DFT results

At the MPB, on r2SCAN+rVV10 with the gap of HSE06 level, Mg2Ga2Te2S3 [P-3m1] shows a min. pitch of two adjacent waveguides operating at 1310 nm of 1329 nm.

At the an index that was given by hand level, Cu2MgSiTe4 [I-42m, No. 121] (gap: HSE06, wavelength: 1310, height: 262) (remark: with an index that was given by hand) shows a min. pitch of two adjacent waveguides operating at 1310 nm of 997 nm and a n$_{max}$ at 1310 nm of 3.12.